Computed values

1. clean Si(001)-2x1, reaction SnH4(g) → SnH3* + H* (dissociative adsorption) at the two atoms of one dimer (bare Si and bare Si), in-plane supercell area 2.36 nm²: HSE06-D3(BJ)//r2SCAN+rVV10 (remark: r2SCAN+rVV10 missed its lab check on barriers; a barrierless path may exist) activation barrier from the adsorbed state 0.01 eV, transition-state energy relative to the separated reactants -0.79 eV, backward reaction barrier 1.89 eV
2. all-amorphous Al₂O₃-on-InGaZn₄O₇ stack, Zn atom (bonded to 4 O at 1.94 to 2.05 Å; 2.8 Å into the amorphous InGaZn4O7 from the interface) in a stack: HSE06 ΔSCF (remark: atoms' shifts narrowly missed their lab check; one small model of the interface) Zn 2p binding energy shift relative to the average inside the amorphous InGaZn₄O₇ 0.50 eV
3. amorphous In-Ga-Zn oxide (In:Ga:Zn = 1:3:6), Ga atom (bonded to 4 O; to 5 O without the defect; 2.19 Å from the defect) at an O vacancy holding one H (charge +1; as H on metal; the missing O was bonded to 2 In, 1 Ga and 1 Zn; nearest metals In at 1.8 Å, Zn at 2.2 Å, Ga at 2.2 Å, In at 2.5 Å and Zn at 3.4 Å): DFT-r2SCAN (remark: not checked against measurements; a learned potential made the glass; includes a lasting rearrangement of the glass; without the cell's charged background, about 0.2 eV higher per unit of positive charge; with the core hole its sign may differ) Ga 1s BE shift (initial state only) vs. mean Ga BE of the defect-free film -0.01 eV, defect-induced initial-state shift in the Ga 1s binding energy of the same atom 0.40 eV
4. the gas-phase reaction GeMe3(SiMe3) → GeMe3 + SiMe3: a collision-limit estimate on ωB97M(2)//PBE0-D3(BJ) (remark: not checked against measurements) upper bound on log10(k∞/s⁻¹) at 200 °C -15.8, upper bound on log10(k∞/s⁻¹) at 300 °C -9.7, upper bound on log10(k∞/s⁻¹) at 400 °C -5.4
5. Ta3Be2 (P4/mbm): r2SCAN + Boltzmann transport (remark: this method missed its lab check; the phonons aren't converged; the mean free path is too short for Boltzmann transport to be reliable) electrical resistivity due to phonon scattering at 295 K, current along a 38.0 μΩ cm, c-axis phonon-limited resistivity at 295 K 21.6 μΩ cm, orientationally averaged phonon-limited resistivity at 295 K 30.3 μΩ cm
6. a-HfO₂/a-InGa₃Zn₂O₈ interface with a nearby oxygen vacancy, at a depth of 5.0 Å in amorphous InGa₃Zn₂O₈ from interface 1, with 2 Ga and 1 Zn nearest neighbors: DFT-HSE06 (remark: one site in one model; this method missed its lab check) isotropic Ga-69 hyperfine coupling constant of the atom with the largest spin density, charge state +1 2762.3 MHz
7. YAl3N4 (Cm), interstitial F, an ordered alloy: DD-RSH-CAM (remark: the guest may have taken a host atom's site; this charge state isn't settled) dNN(F–Al) at q = +3 1.88 Å
8. reaction Ru(chd)(CO)3* + O* → Ru(cyclo[CH2CHCHCHCHCH])(CO)3* + OH* on Ru(0001) precovered with 5.0 O per nm², 1.59 nm² cell, chd: 1,3-cyclohexadiene: RPBE//rev-vdW-DF2 transition-state energy relative to the separately adsorbed reactants 1.34 eV
9. bare non-crystalline InGaZnO₄, Ti atom (bonded to 4 Cl, and to 2 O of the surface) of intact adsorbed TiCl4, surface coverage 0.86 nm⁻²: PBEsol ΔSCF on r2SCAN+rVV10 geometries (remark: not checked against measurements; one small patch, and a learned potential made the glass; less sure, as electrons probably drifted into a level that the hole pulls down; less sure for a transition metal in a compound) Ti 2p3/2 core-level shift with respect to Ti bound to 4 Cl atoms in gaseous TiCl₄ -1.00 eV
10. CuAl2 (I4/mcm), In on Cu's site: DFT-PBEsol (remark: not checked against measurements) formation energy above that of the most favorable In site, at the Cu-rich extreme where the formation energy of a native defect falls to zero 1.80 eV, formation energy above that of the most favorable In site, at the Al-rich extreme where the formation energy of a native defect falls to zero 0.47 eV, relative formation energy of In (most stable site = 0) at chemical potentials midway between the two limits 1.13 eV
11. gaseous OsBr3⁺, triplet, cation of: osmium tribromide: PBE0-D3(BJ)//ωB97X-D3(BJ) (remark: the singlet is spin-contaminated, so the true gap is probably about twice this) electronic energy difference (singlet minus triplet) 0.31 eV
12. HCl on free-standing monolayer MoS₂ with 1/16 of the top-layer S atoms removed, not dissociated, surface concentration 0.72E14 cm-2: r2SCAN+rVV10 surface preparation energy (distortion to the adsorption geometry) 0.00 eV, deformation energy of the adsorbate 0.01 eV, ΔE_int of the deformed adsorbate and slab -0.25 eV, ΔEc,nl on adsorption (nonlocal dispersion term) -0.14 eV, ΔZPVE upon adsorption 0.02 eV, highest harmonic wavenumber of the adsorbate 2748 cm-1